{"compound": "Gd₂GeMoO₈", "space_group": "I4̄", "method": "r2SCAN", "mean Bader charge (Gd) [e]": 2.25, "mean Bader charge (Ge) [e]": 2.45, "mean Bader charge (Mo) [e]": 2.81, "mean Bader charge (O) [e]": -1.22}
{"compound": "BaCa₆Sr₅", "space_group": "Immm", "method": "r2SCAN", "mean Bader charge (Ba) [e]": 0.57, "mean Bader charge (Sr) [e]": 0.77, "mean Bader charge (Ca) [e]": -0.74}
{"compound": "LaMgCu", "space_group": "P-62m", "method": "r2SCAN", "mean Bader charge (La) [e]": 1.14, "mean Bader charge (Mg) [e]": 1.10, "mean Bader charge (Cu) [e]": -2.24}
{"compound": "Ba₆BiBr₃Sb₂", "space_group": "C2/m", "method": "r2SCAN+rVV10", "mean Bader charge (Ba) [e]": 1.35, "mean Bader charge (Bi) [e]": -1.79, "mean Bader charge (Sb) [e]": -1.84, "mean Bader charge (Br) [e]": -0.88}